harmonic transition-state theory on optB88-vdW//rev-vdW-DF2 run on SiCl2F2* → SiCl2F* + F* on Co/Si-terminated CoSi2(110) (remark: the same calculation in rev-vdW-DF2 missed its lab check on barriers; DFT didn't follow the whole path) finished: lg(k_fwd/s⁻¹) at 200 °C = 2.3, lg(k_fwd/s⁻¹) at 300 °C = 4.0, lg(k_fwd/s⁻¹) at 400 °C = 5.1, log10 of the reverse rate constant in s⁻¹ at 300 °C, per site at unit coverages = -0.3, common logarithm of the reaction probability per molecule striking the surface from the gas at 300 °C = -8.6
harmonic transition-state theory on r2SCAN+rVV10//rev-vdW-DF2 run on elementary step RuF5* → RuF4* + F* on F-covered Ru(0001) with 11.8 preadsorbed F atoms per nm², 1.02 nm² of surface per periodic cell (remark: the same calculation in rev-vdW-DF2 missed its lab check on clean surfaces' barriers; an adsorbed state may be short-lived; the barrier may be too high, as the path starts above the reactants' lowest state; may be too fast, as any rise to the separated fragments isn't counted) finished: lg(k_fwd/s⁻¹) at 200 °C = 6.1, lg(k_fwd/s⁻¹) at 300 °C = 7.5, lg(k_fwd/s⁻¹) at 400 °C = 8.6
harmonic transition-state theory on rev-vdW-DF2 run on decomposition of Ni(CH2CHCH2)2* to Ni(CH2CHCH2)(CH2CCH2)* + H* over silicon-terminated NiSi2(111) with preadsorbed chlorine (7.8 atoms/nm²), 1.15 nm² of surface per periodic cell (remark: this method missed its lab check on clean surfaces' barriers; it may split as it lands; the surface itself rearranges; the layer rearranges into a higher form than its reference, and a lower one may exist; may be too fast, as any rise to the separated fragments isn't counted) finished: lg(k_fwd/s⁻¹) at 200 °C = -13.2, lg(k_fwd/s⁻¹) at 300 °C = -8.9, lg(k_fwd/s⁻¹) at 400 °C = -5.8
harmonic transition-state theory on rev-vdW-DF2 run on the reaction AlH2(acac)* → AlH(acac)* + H* on Al-terminated Ni2Al3(10-11), acac: acetylacetonate (remark: this method missed its lab check on barriers; a bond is so stretched that an adsorbate may be little more than its pieces) finished: lg(k_fwd/s⁻¹) at 200 °C = 9.2, lg(k_fwd/s⁻¹) at 300 °C = 9.9, lg(k_fwd/s⁻¹) at 400 °C = 10.4
harmonic transition-state theory on r2SCAN+rVV10//rev-vdW-DF2 run on decomposition of surface-bound CH3C(N)NCH2O to surface-bound CH3C(N)NCH2 and oxygen adatom on Cu(111) (remark: the same calculation in rev-vdW-DF2 missed its lab check on barriers) finished: lg(k_fwd/s⁻¹) at 200 °C = 6.0, lg(k_fwd/s⁻¹) at 300 °C = 7.2, lg(k_fwd/s⁻¹) at 400 °C = 8.1, log10 of the reverse rate constant in s⁻¹ at 300 °C, per site at unit coverages = 11.0
harmonic transition-state theory on RPBE//rev-vdW-DF2 run on Al(CH3)2Cl(ads) → Al(CH3)Cl(ads) + CH3(ads) on the Al-terminated (110) surface of Al3Ta at a CH3 precoverage of 8.6 nm⁻², 1.4 nm² of surface per periodic cell (remark: the layer has a lower arrangement that the search missed; the layer rearranges into a higher form than its reference, and a lower one may exist; may be too fast, as any rise to the separated fragments isn't counted; the reactant is unbound in this method, so this means little) finished: lg(k_fwd/s⁻¹) at 200 °C = -38.1, lg(k_fwd/s⁻¹) at 300 °C = -29.8, lg(k_fwd/s⁻¹) at 400 °C = -24.0
harmonic transition-state theory on r2SCAN+rVV10//rev-vdW-DF2 run on reaction of adsorbed Co(CH2CHCH2)(CO)3 with adsorbed hydrogen to form adsorbed Co(CO)3 and adsorbed CH3CHCH2 on Co/Si-terminated CoSi(100) carrying 15.4 preadsorbed H atoms per nm², 1.56 nm² of surface per periodic cell (remark: the same calculation in rev-vdW-DF2 missed its lab check on clean surfaces' barriers; an adsorbed state may be short-lived; the barrier may be too low, as DFT didn't follow the whole path; only an estimate, as no saddle converged; the slab's lower magnetic state isn't used; may be too fast, as any rise to the separated fragments isn't counted; further bonds break past the saddle) finished: log₁₀(k1/s⁻¹), forward step, per site with θ = 1 for each adsorbed reactant, T = 200 °C = 2.9, log₁₀(k1/s⁻¹), forward step, per site with θ = 1 for each adsorbed reactant, T = 300 °C = 5.1, log₁₀(k1/s⁻¹), forward step, per site with θ = 1 for each adsorbed reactant, T = 400 °C = 6.6
harmonic transition-state theory on optB88-vdW//rev-vdW-DF2 run on reaction SiOC(CH3)(CHC(CH3)(O))* → acac* + Si* on Sc/Si-terminated ScSi(010) (axes c < a < b), acac: acetylacetonate (remark: the same calculation in rev-vdW-DF2 missed its lab check on barriers) finished: lg(k_fwd/s⁻¹) at 200 °C = 11.0, lg(k_fwd/s⁻¹) at 300 °C = 11.4, lg(k_fwd/s⁻¹) at 400 °C = 11.6, log10 of the reverse rate constant in s⁻¹ at 300 °C, per site at unit coverages = 3.2
harmonic transition-state theory on RPBE//rev-vdW-DF2 run on reaction Ru(acac)2(CO)2* + H* → Ru(acac)(CO)2* + Hacac* on Al/Ru-terminated RuAl(110), Hacac: acetylacetone (enol), acac: acetylacetonate (remark: the saddle is only one stage's, and another may be higher; DFT didn't follow the whole path) finished: log₁₀(k1/s⁻¹), forward step, per site with θ = 1 for each adsorbed reactant, T = 200 °C = -6.3, log₁₀(k1/s⁻¹), forward step, per site with θ = 1 for each adsorbed reactant, T = 300 °C = -2.6, log₁₀(k1/s⁻¹), forward step, per site with θ = 1 for each adsorbed reactant, T = 400 °C = 0.0, log10 of the reverse rate constant in s⁻¹ at 300 °C, per site at unit coverages = -7.4
harmonic transition-state theory on r2SCAN+rVV10//rev-vdW-DF2 run on cyclo[C(CHO)CHCHCHCH]* → cyclo[C(CO)CHCHCHCH]* + H* on Ir(100) (remark: the same calculation in rev-vdW-DF2 missed its lab check on barriers) finished: lg(k_fwd/s⁻¹) at 200 °C = 7.4, lg(k_fwd/s⁻¹) at 300 °C = 8.4, lg(k_fwd/s⁻¹) at 400 °C = 9.1, log10 of the reverse rate constant in s⁻¹ at 300 °C, per site at unit coverages = 5.1
harmonic transition-state theory on r2SCAN+rVV10//rev-vdW-DF2 run on reaction Al(C2H5)(dmap)* → Al(dmap)* + C2H5* on Al/Cu-terminated η2-CuAl(001) (axes b < c < a), dmap: 1-dimethylamino-2-propoxide (remark: the same calculation in rev-vdW-DF2 missed its lab check on barriers) finished: lg(k_fwd/s⁻¹) at 200 °C = 4.0, lg(k_fwd/s⁻¹) at 300 °C = 5.5, lg(k_fwd/s⁻¹) at 400 °C = 6.5, log10 of the reverse rate constant in s⁻¹ at 300 °C, per site at unit coverages = 3.9
harmonic transition-state theory on rev-vdW-DF2 run on loss of one H atom from adsorbed HCOOH to the Mo(321) surface, leaving HCOO* and H*, at a C6H6 precoverage of 1.2 per nm², 1.67 nm² of surface per periodic cell (remark: this method missed its lab check on clean surfaces' barriers) finished: lg(k_fwd/s⁻¹) at 200 °C = 9.1, lg(k_fwd/s⁻¹) at 300 °C = 9.7, lg(k_fwd/s⁻¹) at 400 °C = 10.1, log10 of the reverse rate constant in s⁻¹ at 300 °C, per site at unit coverages = -3.8
harmonic transition-state theory on r2SCAN+rVV10//rev-vdW-DF2 run on H atom transfer from adsorbed CNH2 to the Al-terminated NiAl(100) surface, leaving CNH* (remark: the same calculation in rev-vdW-DF2 missed its lab check on barriers) finished: lg(k_fwd/s⁻¹) at 200 °C = 2.7, lg(k_fwd/s⁻¹) at 300 °C = 4.6, lg(k_fwd/s⁻¹) at 400 °C = 5.8, log10 of the reverse rate constant in s⁻¹ at 300 °C, per site at unit coverages = -5.2
harmonic transition-state theory on rev-vdW-DF2 run on reaction Ti(CH3CH(CH3)O)4* → Ti(CH3CH(CH3)O)3(CH3C(CH3)O)* + H* on Si-terminated C54-TiSi2(111) precovered with 3.3 N(CH3)2 per nm², 1.82 nm² of surface per periodic cell (remark: this method missed its lab check on clean surfaces' barriers; may be too fast, as any rise to the separated fragments isn't counted) finished: lg(k_fwd/s⁻¹) at 200 °C = -3.3, lg(k_fwd/s⁻¹) at 300 °C = -0.3, lg(k_fwd/s⁻¹) at 400 °C = 1.8, log10 γ (reaction probability per gas-phase collision with the surface, no blocking by the layer, 300 °C) = -11.9
harmonic transition-state theory on optB88-vdW//rev-vdW-DF2 run on dissociation step *Co(CH2CHCH2)(CO)3 → *Co(CO)3 + *CH2CHCH2 on the (0001) facet of Co (remark: the same calculation in rev-vdW-DF2 missed its lab check on barriers; a ligand is bound by another atom than usual; it probably has a faster way to split) finished: lg(k_fwd/s⁻¹) at 200 °C = 11.0, lg(k_fwd/s⁻¹) at 300 °C = 11.4, lg(k_fwd/s⁻¹) at 400 °C = 11.7, log10 of the reverse rate constant in s⁻¹ at 300 °C, per site at unit coverages = 6.7
harmonic transition-state theory on optB88-vdW//rev-vdW-DF2 run on reaction Ni(PF3)2* → Ni(PF3)* + PF3* on Ni-terminated δ-Ni2Si(100) (axes b < a < c) (remark: the same calculation in rev-vdW-DF2 missed its lab check on barriers; no saddle, as the path falls straight to the products) finished: lg(k_fwd/s⁻¹) at 200 °C = 13.0, lg(k_fwd/s⁻¹) at 300 °C = 12.9, lg(k_fwd/s⁻¹) at 400 °C = 12.8, log10 of the reverse rate constant in s⁻¹ at 300 °C, per site at unit coverages = 4.2